Simulation summary

amorphous HfO2 surface at a coverage of 6.7 OH per nm², surface O atom (bonded to H and Hf, and to Sn of the adsorbate; level with the adsorbate-free surface's top heavy atom; one of 2 alike) beside intact adsorbed SnCl4, adsorbate coverage of 0.84 per nm² | r2SCAN ΔSCF on r2SCAN+rVV10 geometries (remark: its lab check passed, but had no case like this; one small patch, and a learned potential made the glass) | O 1s core-level binding energy (CLBE, from the surface's pre-adsorption vacuum level, aligned to one measured peak): 536.59 eV | XPS chemical shift of O 1s from the substrate component: 2.25 eV | O 1s CLS in the initial-state approximation, relative to the substrate peak: 1.18 eV | final-state term of ΔEB(O 1s) relative to the substrate peak: 1.07 eV